tetragonal CeFe4Al8 in I4/mmm, tetragonal; r2SCAN; maximum magnetic moment on an individual atom: 2.13 Bohr magnetons; spontaneous magnetization: 0.02 T; magnitude of the spin polarisation of the Fermi-level density of states: 1 %
monoclinic Mn2O3 in C2/c, monoclinic; r²SCAN+U; theoretical density: 5.06 g cm⁻³; signed distance to the hull of all other phases (positive above): 34 meV/atom [measured: Mn2O3 (phase not stated): density 4.9 g/cm³]
hexagonal FeGaRh2O6 in P-6m2, hexagonal; r²SCAN+U; volume: 10.7 Å³ per atom
hexagonal RbBaLuF6 in P-6, hexagonal; r2SCAN; theoretical density: 6.20 g cm⁻³; signed distance to the hull of all other phases (positive above): 44 meV/atom; cohesive energy (E_coh): 5.37 eV atom⁻¹